First-principles data

formula & space group & case & theory & remark & result \\
\hline
third transition state for Si–O bond cleavage in Si(OH)$_{2}$F-OSi(OH)$_{3}$ (SiO$_{2}$ cluster model) by H$_{3}$PO$_{4}$ in water & - & 1 further explicit water, etchant at 1 mol/L, associative path; at this point: Si-O breaks & ωB97M-V/SMD//B3LYP-D4 & - & Si–O(leaving group) Wiberg bond index 0.18; q$_{IAO}$(central Si) 1.99 e; IAO-derived partial atomic charge on the O being displaced -0.88 e \\
α-GaN & - & beryllium-zinc pair ($\mathrm{Be_{Ga}}$–$\mathrm{Zn_{Ga}}$), net spin 1 μB at charge -1 and 0 μB at charge -2 & HSE06 hybrid DFT & the pair isn't bound at some charges; such barriers missed their lab check, and real ones can be far lower & E$_{b}$,n (classical, CC diagram, q = -1 before capture) 0.49 eV; Marcus barrier for electron capture in charge state -1 0.99 eV; Marcus hole-capture barrier, q = -2 0.08 eV \\
Cu(100) (clean surface) & - & S atom (bonded to 2 H, and to Cu of the surface) of intact adsorbed H2S, coverage 0.99 per nm² & r²SCAN+rVV10 & - & d(S–H) 1.35 Å; bond length between adsorbate S and surface Cu 2.34 Å; z − z(top heavy atom of the adsorbate-free surface) 2.5 Å \\
Si$_{3}$H$_{8}$* → SiH$_{3}$SiH$_{2}$SiH$_{2}$* + H* step on a CoSi(100) slab with Co/Si termination and 3.2 Me-amd per nm² already adsorbed & - & 1.56 nm² cell, Me-amd: N,N'-dimethylacetamidinate & harmonic transition-state theory on optB88-vdW//rev-vdW-DF2 & the same calculation in rev-vdW-DF2 missed its lab check on clean surfaces' barriers; the layer rearranges into a lower form than its reference; the layer has a lower arrangement that the search missed & log10 of the reverse rate coefficient in s⁻¹ per surface site at 300 °C, for unit coverages of the reacting species 5.5 \\
C & Fd-3m & Ge on C's site next to a vacancy of C, charge -1, spin 1/2, about C2h symmetry, nucleus: C with 3 C at 1.51 to 1.54 Å and 1 Ge at 2.00 Å, 2.74 Å from the atom with the most spin, mean of 2 alike & r²SCAN on HSE06 geometries & - & N↑ − N↓ in the atom's Voronoi cell -0.011 electrons \\
amorphous indium-zinc oxide (1:2 In:Zn) & - & O atom (bonded to 2 In and 2 Zn; 3.19 Å from the defect) at interstitial H (charge -1; as H on metal; nearest metals In at 1.9 Å, In at 2.0 Å, Zn at 2.8 Å, In at 2.9 Å and Zn at 3.1 Å) & LAK on r²SCAN geometries & such values missed their lab check; a learned potential made the glass; usually not the lowest form at this charge & electric quadrupole coupling constant C_Q of the O-17 nucleus 4.55 MHz \\
first-formed intermediate of Si-Si bond scission in SiH$_{2}$F-SiH$_{3}$ (cluster model of silicon) by NH$_{2}$O⁻ in aqueous solution & - & 3 further explicit waters, etchant at 1 mol/L, associative path; at this point: adduct & B3LYP-D4/C-PCM & - & interatomic distance r(Si-Si) for the bond to the departing group 2.357 Å; new Si–O bond length 1.860 Å; angle of the new bond relative to the bond to the leaving group 91 ° \\
amorphous phase of In-Ga-Zn-O with 1:4:1 cation stoichiometry & - & Zn atom (neighbours O at 1.88, 1.93, 2.04 and 2.09 Å; nearest metal Ga at 2.93 Å; 2.67 Å from the defect) at an O vacancy (charge +2; the missing O was bonded to 2 Ga and 1 Zn; nearest metals Ga at 2.0 Å, Ga at 2.3 Å, Ga at 2.6 Å, Zn at 2.7 Å and In at 3.4 Å) & LAK ΔSCF on r²SCAN geometries & not checked against measurements; a learned potential made the glass; includes a lasting rearrangement of the glass; without the cell's charged background, about 0.2 eV higher per unit of positive charge & Zn 2p binding energy relative to the average for zinc in the defect-free film 0.21 eV \\
aqueous species Co(C$_{6}$H$_{12}$NO$_{4}$)(H$_{2}$O)$_{2}$⁺ & - & octahedral, quartet, ligand bound by 2 alcohol OH, 1 amine N and 1 carboxyl O, protonated at coordinated alcohol O ×2; ligand, in any protonation state: bicinate & B3LYP-D4/C-PCM with 12 explicit outer waters & - & average distance from cobalt to the coordinated carboxyl oxygen 2.080 Å; mean Co–OH bond length (ligand alcohol OH) 2.167 Å; mean Co–N_amine distance 2.185 Å; mean Co–O(water) bond distance 2.125 Å; H-bond count with outer waters (solute as donor) 6; number of H-bonds accepted from outer-shell waters 5 \\
Si(111), with one H on each top Si atom & - & ordered monolayer of the alkene C9H10 (Si-H* + R-CH=CH2 → Si-CH2CH2R*, R = benzyl) & BEEF-vdW on rev-vdW-DF2 geometries & not checked against measurements; a small difference, which magnifies errors & energy change per molecule added on taking the packing density from 3.13 to 3.91 per nm² (negative if energy is released) -1.1 eV; energy change per molecule added on taking the packing density from 3.91 to 5.21 per nm² (negative if energy is released) 1.0 eV \\
the reaction H2* → 2 H* on Al-terminated RuAl(100) precovered with 3.7 N(CH3)2 per nm² & - & 1.07 nm² cell & rev-vdW-DF2 & the layer has a lower arrangement that the search missed; counts from the reactant's rearranged layer & H–H distance at the transition state (breaking bond) 1.06 Å; TS imaginary mode frequency with a frozen slab (absolute value) 1189 cm-1; Bader charge on the adsorbate in the transition state (net) -0.55 e; ZPE(TS) − ZPE(reactant state) -0.01 eV \\
H diffusion along the coincidence interface of Rh(111) with bcc Ta(110) & - & matched at 6:5 surface cells, rotated by 19.5°, Ta strained by -0.4% and -2.4% & DFT (PBEsol) & the same calculation in r2SCAN missed its lab check; an idealized interface; metastable, as the host can rebuild around the defect & relative energy of substitutional H, referenced to the most stable H state there 1.15 eV \\
otherwise Cl-terminated Ge(001)-2×1 & - & band of the Ge-Si stretch of SiH3 bonded to Ge (one mode per cell) at the reacting site after the step SiH4(g) → SiH3* + H* (at the two atoms of one dimer (bare Ge and bare Ge)), 2.6 nm² cell & rev-vdW-DF2 & not checked against measurements; the product may have lower forms & absolute IR intensity A per cell (E-field perpendicular to the surface) 0.2 km/mol \\
Si-doped cubic BN (F-43m) with 6.25% of the N sites substituted (5.3×10²¹ cm⁻³) & - & periodic array of neutral dopants, at the undoped r2SCAN lattice, site symmetry -43m, no spin-orbit coupling & LAK on r²SCAN geometries & not checked against measurements; another form is close in energy, and other methods may prefer it; its carriers are neither clearly free nor bound & E$_{C}$(doped) − E$_{C}$(undoped) with the host cores aligned -0.019 eV; spectral weight P$_{Km}$(k) of the conduction band edge state 95 %; fraction of the conduction band edge state on silicon 8.1 %; conduction-band-edge spin splitting ΔE$_{c}$ (minority − majority) 0.077 eV \\
Sr-Mo co-doped Pbcn HfO$_{2}$ (3.12 cat.% Sr, 3.12 cat.% Mo) & - & stress-free, one quasi-random Hf30SrMoO64 cell & r2SCAN meta-GGA & not checked against measurements & energy relative to the polar orthorhombic Pca2_1 phase 7.1 meV per formula unit \\
cubic BN & - & antisite boron on the nitrogen sublattice, net spin 0 μB at charge +2 and 1 μB at charge +1 & DD-r²SCAN & the spin is unsure & ΔQ (+2/+1) 0.93 amu^½ Å; maximum ionic displacement between the +2 and +1 charge states 0.21 Å \\